Simulation summary

Sc6GeS5(131) surface (space group C2/m, monoclinic), outermost layer Sc6GeS5, subsurface Sc6GeS5 | r²SCAN | mean of the two principal surface stresses (tension positive): 1.7 N/m
beta-gallia (space group C2/m, monoclinic), Al replacing Ga neighboring C replacing O | PBE0 (remark: Al_Ga–C_O(+2) has rearranged away from the named sites; the host may rearrange around Al_Ga–C_O(+2)) | metastable ε(2+/3+) − Ev: 2.69 eV